Computed values

orthorhombic Mg3PdCu (space group Cmcm, No. 63) / r2SCAN meta-GGA / resistivity times mean free path along worst axis: 11.8 ×10⁻¹⁶ Ω m²
monoclinic La8O3N4 (space group C2/m, No. 12) / r2SCAN meta-GGA / magnetic moment: 0.08 μB per atom
triclinic BaCo4InO7 (space group P1, No. 1) / r2SCAN+U / shear modulus: 39.4 GPa / Young's modulus: 108 GPa / Poisson ratio: 0.36 / density: 5.84 g/cm³ / hydrostatic bulk modulus: 131 GPa / universal anisotropy index: 0.15
tetragonal Li2MnSnO4 (space group I-4m2, No. 119) / r2SCAN+U shifted to the HSE06 gap / refractive index at long wavelengths: 1.92 / electronic permittivity: 3.67 / refractive index at 589 nm: 1.98 / birefringence at long wavelengths: 0.018 / birefringence at 589 nm: 0.038 / onset of direct absorption at 1 per μm: 2.54 eV